r2SCAN meta-GGA run on NiRb₃O₂ (space group No. 92) finished: m_e* = 5.40 m_0
r2SCAN shifted to the HSE06 gap run on TiCaTeO₆ (space group No. 163) finished: refractive index at 589 nm (E ⊥ c) = 2.03, index of refraction along c at a wavelength of 589 nm = 1.89
r2SCAN meta-GGA run on KCm2NbO6 (space group C2/m) finished: Nb–O nearest-neighbor distance = 1.83 Å, closest curium–oxygen separation = 2.30 Å, K–O nearest-neighbor distance = 2.60 Å
r2SCAN meta-GGA run on RhMgTeO₆ (space group No. 163) finished: Drude plasma energy ħΩ_p = 1.23 eV, root mean square (RMS) electron velocity on the Fermi surface = 1.37 ×10⁵ m/s, bulk resistivity × electron mean free path = 48.5 ×10⁻¹⁶ Ω m², ħω_p,min = 0.80 eV, highest plasma frequency ω_p in any direction = 1.39 eV, product of bulk resistivity and mean free path (ρ_0λ) along the optimal axis = 39.8 ×10⁻¹⁶ Ω m²
r2SCAN meta-GGA run on 6H-perovskite Ru₂HoBa₃O₉ finished: mean atoms-in-molecules (AIM) charge on Ba = 1.61 e, mean atoms-in-molecules (AIM) charge on Ho = 2.15 e, mean atoms-in-molecules (AIM) charge on Ru = 1.94 e, mean atoms-in-molecules (AIM) charge on O = -1.21 e
r2SCAN+rVV10 run on Au₂CaSb₂ (space group No. 11) finished: ρλ figure of merit along the worst transport axis = 97.7 ×10⁻¹⁶ Ω m²
r2SCAN meta-GGA run on Ni₁₂Pr₂P₇ (space group No. 174) finished: orbital-resolved DOS at E_F for Pr 5d (eV⁻¹ per Pr atom) = 0.40, orbital-resolved DOS at E_F for Ni 3d (eV⁻¹ per Ni atom) = 0.50, orbital-resolved DOS at E_F for P 3p (eV⁻¹ per P atom) = 0.25
r2SCAN meta-GGA run on NpCr₂Li₃S₆ (space group No. 12) finished: chromium electric field gradient (V_zz) = 0.38 ×10²¹ V/m², asymmetry parameter η of the Cr EFG tensor = 0.94, absolute value of eQV_zz/h at the chromium nucleus = 1.39 MHz, Cr NQR frequency ν_NQR (highest line) = 0.789 MHz
r2SCAN meta-GGA run on Mn₃CrTa₄ (space group No. 123) finished: Drude plasma energy ħΩ_p = 4.31 eV, root mean square (RMS) electron velocity on the Fermi surface = 5.59 ×10⁵ m/s, bulk resistivity × electron mean free path = 15.7 ×10⁻¹⁶ Ω m², ħω_p,min = 3.78 eV, highest plasma frequency ω_p in any direction = 4.55 eV, product of bulk resistivity and mean free path (ρ_0λ) along the optimal axis = 14.1 ×10⁻¹⁶ Ω m²
r2SCAN+rVV10 run on Ba2Ag2S3 (space group C2/m) finished: average atomic basin volume of silver from Bader analysis = 20.0 Å³, average atomic basin volume of barium from Bader analysis = 26.1 Å³, average atomic basin volume of sulfur from Bader analysis = 27.8 Å³
r2SCAN+rVV10 run on C₇H₈AuBrN₂ (space group No. 2) finished: C 2p orbital occupancy per atom = 2.8, occupied C 2p band center relative to the valence band maximum = -4.90 eV, Br 4p orbital occupancy per atom = 5.6, occupied Br 4p band center relative to the valence band maximum = -1.37 eV
r2SCAN meta-GGA run on La₄Ge₂N (space group No. 64) finished: germanium electric field gradient (V_zz) = -4.49 ×10²¹ V/m², asymmetry parameter η of the Ge EFG tensor = 0.03, absolute value of eQV_zz/h at the germanium nucleus = 21.3 MHz, Ge NQR frequency ν_NQR (highest line) = 3.55 MHz, nitrogen electric field gradient (V_zz) = 3.65 ×10²¹ V/m², asymmetry parameter η of the N EFG tensor = 0.01